First-principles data

MACE-MPA-0 (machine-learned potential) gives a neutral tin vacancy (site 1 of 2) in Sn$_{3}$GeO$_{8}$ (Cmmm) (24-atom host supercell, chemical potentials taken from the elemental phases) a formation enthalpy of 10.95 eV.

SCAN predicts that a neutral Cu vacancy (next to 12 Cu) in Cu7Ni (Fm-3m) (32-atom cell, Ni-rich) (remark: doubtful: it includes the strain energy of another functional's geometry) has a formation enthalpy of 1.19 eV.

SevenNet-0 (machine-learned potential) predicts that a neutral ruthenium antisite on the tantalum site in TaNbRu$_{6}$ (P4/mmm) (32-atom host supercell, chemical potentials taken from the elemental phases) has a formation enthalpy of 1.40 eV.

DFT (PBE) predicts that neutral interstitial hydrogen in Hf$_{2}$Si (I4/mcm) (24-atom supercell, Si-rich conditions) (remark: doubtful: it includes the strain energy of another functional's geometry) has a formation enthalpy of -0.52 eV.

DFT (r2SCAN) predicts that a neutral Ga vacancy in In3GaN3As (P3m1) (32-atom cell, from the pure elements) (remark: doubtful) has a formation enthalpy of 3.28 eV.

rev-vdW-DF2 gives a neutral carbon vacancy (4-fold site) in SnSi$_{2}$C$_{3}$ (Imm2) (30-atom host supercell, chemical potentials taken from the elemental phases) (remark: doubtful: it includes the strain energy of another functional's geometry) a formation enthalpy of 1.77 eV.

DFT (PBE) gives a neutral Y vacancy (16-fold site) in Y3Si2F (P-4m2) (24-atom cell, from the pure elements) (remark: doubtful: it includes the strain energy of another functional's geometry) a formation enthalpy of 2.29 eV.

SCAN gives a neutral N interstitial in LiIn (Pm-3m) (32-atom cell, Li-rich) (remark: doubtful: it includes the strain energy of another functional's geometry) a formation enthalpy of 1.02 eV.